We ran r²SCAN+rVV10 on the reaction O-H* + MoO2Cl2 → O-MoO2Cl* + HCl at a full inhibitor layer of trimethoxy(propyl)silane (bound by Si(nPr)(OMe)3 + H* → SiC5H13O2* + CH4O; 2.8 per nm²), less one molecule per cell, on amorphous SiO2 with 4.1×10¹⁴ OH/cm² (slab cell with a surface area of 1.45 nm²) (remark: one patch of a glass that a learned potential made; the slab has a lower form) and found that its transition-state H–Cl distance (reacting atoms) is 1.52 angstrom, its transition-state Mo–O distance (reacting atoms) is 2.05 angstrom, its transition-state O–H distance (reacting atoms) is 1.23 angstrom and its transition-state Mo–Cl distance (reacting atoms) is 2.88 angstrom. When the reaction O-H* + MoCl5 → O-MoCl4* + HCl at a full inhibitor layer of acetylacetone (enol) (bound by Hacac + OH* → C5H7O2* + H2O; 3.6 per nm²), less one molecule per cell, on amorphous Al2O3 with 7.2×10¹⁴ OH/cm² (slab cell with a surface area of 1.11 nm²) is calculated with r²SCAN+rVV10 (remark: one patch of a glass that a learned potential made; the slab has a lower form), the transition-state H–Cl distance (reacting atoms) is 1.62 angstrom, the transition-state Mo–O distance (reacting atoms) is 1.78 angstrom, the transition-state O–H distance (reacting atoms) is 1.15 angstrom and the transition-state Mo–Cl distance (reacting atoms) is 2.98 angstrom.